Computed values

an In dangling bond (backed by two P and one O) with Si in place of the In near the interface of Al2O3 on In-terminated InP(001), 0.3 Å into the InP from interface 2, the lower cation-terminated (001) face of InP against Al2O3; TASK (remark: one site in one model; shallow levels aren't counted; the defect moves or rebonds away from this site); most stable defect charge state with the Fermi energy at the valence-band maximum of InP 2 e; favored charge state under n-type-limit conditions, E_F = E_C of InP 1 e